At the HSE06-D3//r²SCAN+rVV10 level, RuCp2 adsorbed on α-quartz SiO2(10-10) with 7.6 vicinal silanols per nm² (coverage 0.76 per nm², intact) (remark: the same calculation in r2SCAN+rVV10 missed its lab check) shows an adsorption energy (negative if bound) of -0.63 eV.

At the PBEsol level, the band of the Si-O stretch of O bonded to Ga and Si (one mode per cell) at the reacting site after the step O-H* + Si2Cl6 → O-Si(SiCl3)Cl2* + HCl (SiCl3 = trichlorosilyl) on amorphous InGaZnO4 with 6.9 OH per nm² (1.2 nm² cell) (remark: such values missed their lab check in r2SCAN+rVV10; one small patch, and a learned potential made the glass; the product may have lower forms) shows a harmonic wavenumber of 1043 cm-1.